Calculated properties

stannite Cu2MnSnSe4 (space group I-42m) / HSE06 / volume per atom: 24 Å³/atom
ZrNbAs2 (space group P63mc) / r2SCAN / crystallographic density D_x: 7.184 g/cm^3 / average nearest-neighbor distance: 2.633 angstrom / unit cell dimension a: 3.793 angstrom / c lattice constant: 12.39 angstrom / ⟨d_NN⟩ (Nb site, 6-fold coordination): 2.653 angstrom
Y6Sb3Te2Se (space group C2/m) / MACE-MPA-0 (machine-learned potential) / incompressibility: 60 GPa
RuPdP (space group F-43m) / r2SCAN / DOS near E_F (about ±0.2 eV): 0.382 states/eV per atom / mean magnitude of the group velocity on the Fermi surface: 7.427 10⁵ m/s / modulus of rigidity (Hill average): 86.84 GPa / Hill Young's modulus E_H: 230.9 GPa / elastic tensor component C11: 450.6 GPa / elastic tensor component C12: 113.2 GPa
MoTi2Al (space group Fm-3m), on the lattice of MoMn2Al / MS2 / DOS near E_F (about ±0.2 eV): 0.652 states/eV per atom / mean magnitude of the group velocity on the Fermi surface: 3.397 10⁵ m/s
Ca2PtSe (space group P4/mmm) / HSE06 / computed minimum direct band gap: 1.567 eV
TaRhNiAu (space group I-4m2) / PBEsol / volume per atom: 14 Å³/atom
Pb3HgSTe3 (space group Pm) / r2SCAN / formation enthalpy: -0.4 eV atom⁻¹